{"compound": "oxygen interstitial near the heterointerface of an amorphous Al2O3 film on amorphous InGa3Zn2O8", "system": "1.2 Å into the amorphous Al2O3 from interface 2, bonded to 1 Ga + 1 O + 1 Zn at charge +2, bonded to 2 Al + 1 Zn at charge -2", "method": "r2SCAN", "remark": "one site in one model; shallow levels aren't counted; includes a wider rearrangement of the stack", "stable charge state at the a-InGa3Zn2O8 VBM [e]": 0.00, "equilibrium defect charge in the n-type limit, EF = EC of amorphous InGa3Zn2O8 [e]": -2}
{"compound": "near-interface Ga vacancy with 2 added H in an amorphous HfO2/amorphous InGa3Zn2O8 stack", "system": "3.0 Å into the amorphous InGa3Zn2O8 from interface 1", "method": "r2SCAN", "remark": "one site in one model; shallow levels aren't counted; the passivant doesn't stay bonded at the defect; includes a wider rearrangement of the stack", "stable charge state at the a-InGa3Zn2O8 VBM [e]": 2, "equilibrium defect charge in the n-type limit, EF = EC of amorphous InGa3Zn2O8 [e]": -1}